First-principles data

Compound & System & Theory & N–N distance at the transition state (breaking bond) [Å] & Modulus of the imaginary harmonic frequency of the transition structure on a rigid slab [cm⁻¹] & net charge on the adsorbate at the saddle point (Bader partitioning) [e] & ΔZPE‡ (forward) [eV] \\
\hline
N$_{2}$O* → NO* + N* on Ru(0001) precovered with 2.9 PF$_{3}$/nm² & slab area 1.02 × 10⁻¹⁴ cm² per cell & rev-vdW-DF2 & 1.62 & 340 & -1.16 & -0.03 \\
NH$_{2}$NH* → NH$_{2}$* + NH* on Ir(100) & - & rev-vdW-DF2 & 1.95 & 336 & -0.40 & -0.10 \\